DFT-r2SCAN predicts that N substituting for O near the a-HfO2/a-In3GaZn2O8 interface (a-In3GaZn2O8 side, 0.5 Å from interface 1, local coordination 1 Ga + 1 Hf + 1 Zn) (remark: one site in one model; the glass itself may hold the carrier; includes a wider rearrangement of the stack; the same calculation in HSE06 missed its lab check) has a (0/-1) charge transition level above the a-In3GaZn2O8 VBM of 1.00 eV.